DFT results

compound	case	functional	remark	log10(r$_{net}$ / s⁻¹) per site at 150 °C, competing reactions neglected	log10(r$_{net}$ / s⁻¹) per site at 250 °C, competing reactions neglected	log10(r$_{net}$ / s⁻¹) per site at 350 °C, competing reactions neglected
amorphous SiO2 with 4.1 OH per nm²	reaction O-[C5H13O2Si]* + Mo(NtBu)2(NMe2)2 → O-Mo(NtBu)2(NMe2)* + [C5H13O2Si]NMe2 (Mo(NtBu)2(NMe2)2 = bis(tert-butylimido)bis(dimethylamido)molybdenum) at a full inhibitor layer of trimethoxy(propyl)silane (bound by Si(nPr)(OMe)3 + H* → SiC5H13O2* + CH4O; 2.8 per nm²), less one molecule per cell,, 1.45 nm² cell, gas at 10 Pa	transition-state theory on optB88-vdW//r²SCAN+rVV10	not checked against measurements; an unconfirmed saddle; one patch of a glass that a learned potential made; the separated products may be too high; the slab has a lower form; with estimated vibrations	-20.2	-17.4	-15.6
amorphous Si$_3$N$_4$ film surface with NH$_2$ and NH site densities of 4.3 and 4.3 nm⁻², respectively	reaction Ru(C6H6)(chd) → Ru(C6H6)* + chd (Ru(C6H6)(chd) = (benzene)(1,3-cyclohexadiene)ruthenium) at a full inhibitor layer of acetic acid (bound by AcOH + NH2* → C2H3O2* + NH3; 4.3 per nm²), less one molecule per cell,, 10 Pa gas pressure, 1.16 nm² cell	transition-state theory on HSE06-D3(BJ)//r²SCAN+rVV10	not checked against measurements; from a constrained structure, not a true saddle; its edge-sharing tetrahedra may be unusually reactive; one patch of a glass that a learned potential made; the constraint may raise the top; the slab has a lower form; with estimated vibrations	-33.1	-26.9	-22.7